Simulation summary

When interstitial H (H_i) diffusion in TiB2 (titanium diboride) [#191] is calculated with r2SCAN meta-GGA (remark: not checked against measurements), the diffusion barrier in the (001) plane without zero-point correction is 0.53 eV and the energy barrier to diffusion parallel to the (001) plane including zero-point vibrational energy is 0.50 eV.